Simulation summary

[r2SCAN] InGaZnO₄ (P2/m), Al on the Zn site complexed with N on the O site, cation-ordered supercell, global-minimum configuration found per charge state (remark: the supercell may bias an open shell's anisotropy; not checked against measurements): lowest principal elastic dipole moment at charge +1 and EF = Ev (positive sign: defect expands the lattice) = -3.8 eV, intermediate principal component of the defect elastic dipole in charge state +1, Fermi energy at the valence-band maximum, positive for a defect that expands the host = -2.9 eV, largest elastic dipole eigenvalue at charge +1, Fermi energy at the valence-band maximum (positive if the lattice expands) = 2.7 eV